isolated slab with 8 metal-atom layers built from bulk non-polar Pbcn Hf0.5Zr0.5O2 in the (111) orientation, indices defined for lattice constants 4.9, 5.7, 5.2 Å, hafnium and zirconium occupying alternate planes, nothing adsorbed | r2SCAN+rVV10 (remark: not checked against measurements; it may have no barrier to the lower form; only metastable) | surface energy (mean of both faces): 1.61 J m-2 | ΔE_tot w.r.t. the bulk P21/c phase: 436.6 meV per cation | energy relative to the most stable structure found for this film: 94 meV per cation | magnitude of the vacuum-level offset between the two faces: 0.25 eV